Calculations on orthorhombic Cl8FeK6 (Immm) with r2SCAN+U+rVV10 yield an occupation n_3p per K atom of 6.0, an occupied K 3p band centre relative to the VBM of -12.38 eV, an occupation n_3d per Fe atom of 6.2, an occupied Fe 3d band centre relative to the VBM of -3.46 eV, an occupation n_3p per Cl atom of 5.8 and an occupied Cl 3p band centre relative to the VBM of -2.14 eV.

Calculations on orthorhombic CdNaSb (Pnma) with r2SCAN+rVV10 yield an electron effective mass m* of 0.15 m₀.

With r²SCAN, we obtain for CuAuF6 (P21/c) an E_f of -1.36 eV/atom.

With r2SCAN+rVV10, we obtain for tetragonal Ba5Bi3O (I4/mcm) an average QTAIM charge of Ba of 1.28 e, an average QTAIM charge of Bi of -1.66 e and an average QTAIM charge of O of -1.45 e.

With r²SCAN, we obtain for hexagonal B2BaCaPd8 (P6/mmm) a zz component of the Ba electric-field-gradient tensor in its principal axis system of 8.41 ×10²¹ V/m², an EFG asymmetry parameter η at the Ba site of 0.00, an abs(CQ) for Ba of 48.0 MHz, a maximum barium nuclear quadrupole resonance (NQR) frequency of 24.0 MHz, a zz component of the Ca electric-field-gradient tensor in its principal axis system of 3.17 ×10²¹ V/m² and an EFG asymmetry parameter η at the Ca site of 0.00.

With r2SCAN+rVV10, we obtain for Cs2Pb3Br8 (C2/m) an energy above the convex hull of 65 meV atom⁻¹, a cohesive energy (E_coh) of 3.08 eV/atom, a ρ_calc of 4.53 g cm⁻³ and a SOC-corrected formation energy of -1.270 eV/atom.

Calculations on C2H5N9O (P21/c) with r2SCAN+rVV10 yield a density-of-states mass of conduction electrons of 10 m₀, an effective conduction band density of states (300 K) of 8.2e+20 cm^-3, an energy difference between the first and second conduction bands of 0.00 eV, a hole effective mass of 7.0 m₀, a hole DOS effective mass of 6.1 m₀ and an effective density of states for holes at T = 300 K of 3.8e+20 cm^-3.

Calculations on tetragonal ordered Sr0.5Ca0.5Zn (P4/mmm) with r²SCAN yield a reflectance trough wavelength of 670 nm and a dip reflectance of 52 %.